First-principles data

| crystal | space group | system | theory | remark | result |
|---|---|---|---|---|---|
| WC | P-6m2 | vacancy-mediated migration of Sb, substitutional on the C site, paired with V_C | r2SCAN | - | net atomic charge of Sb from Bader analysis, lowest-energy state -0.26 e; Sb magnetic moment in the lowest-energy configuration 0 Bohr magnetons; relaxation volume in the lowest-energy state 19.1 Å3; closest Sb-W contact in the lowest-energy structure 2.42 Å; closest Sb-C contact in the lowest-energy structure 2.96 Å |
| α-cristobalite SiO2(101) slab with single (Q3) silanols at a coverage of 4.9 nm⁻² | - | Sb atom (in C5H14OSbSeSi; bonded to O and Se, and to O of the surface) of the adsorbed product of the step O-Sb(OEt)2* + Se(SiMe3)2 → O-Sb(OEt)(Se(SiMe3))* + SiMe3(OEt) (earlier: Sb(OEt)3 binds at O-H and loses OEt as EtOH), θ = 0.61 nm⁻² | r2SCAN on r2SCAN+rVV10 geometries | the product may have lower forms; less sure, as electrons probably drifted into a level that the hole pulls down | net Bader charge of the core-ionized antimony atom, core-hole charge included 1.83 e; adsorbate Bader electron gain in the core-hole state (overstates charge transfer) 0.21 |
| Ta4N5 | I4/m | migration of the Sb interstitial | r2SCAN | - | net atomic charge of Sb from Bader analysis, lowest-energy state 2.05 e; Sb magnetic moment in the lowest-energy configuration 0 Bohr magnetons; relaxation volume in the lowest-energy state 13.4 Å3; closest Sb-N contact in the lowest-energy structure 2.04 Å |
| V2N | P-31m | Sb at an interstitial site (Sb(i)) | r2SCAN | - | QTAIM atomic charge q(Sb) -1.03 e; Sb site moment, m(Sb) 0 Bohr magnetons; relaxation volume 24.8 Å3; minimum Sb-V distance 2.38 Å |
| AuAl2 | Fm-3m | Sb incorporated on the Al sublattice (Sb(Al)) | r2SCAN | - | QTAIM atomic charge q(Sb) 0.12 e; Sb site moment, m(Sb) 0 Bohr magnetons; relaxation volume 9.7 Å3; minimum Sb-Au distance 2.71 Å; minimum Sb-Al distance 3.09 Å |
| Sb atom dissolved interstitially in amorphous SiBCN with 8% H content | - | charge state -1, averaged over the lowest-energy site in each cell | r2SCAN | the glass is a bond-switching model; the guest binds to a flaw of the glass in some cells; charge or spin leaves the guest in some cells; an electronic state is unsure | electrons lost by Sb according to Bader charge analysis 0.25 e; total spin magnetic moment 0.0 Bohr magnetons |